## diamond cubic elemental silicon (Fd-3m), (Au<sub>Si</sub> + N<sub>Si</sub>) complex, charge +1, spin 1/2, about C1 symmetry, nucleus: Si with 4 Si at 2.35 to 2.39 Å, 5.97 Å from the atom with the most spin
DD-PBE0 on HSE06 geometries results
remark: the isotropic part lacks core polarization
isotropic ²⁹Si hyperfine coupling a: -10.9 MHz
axial ²⁹Si hyperfine coupling b (A∥ = a + 2b): -3.07 MHz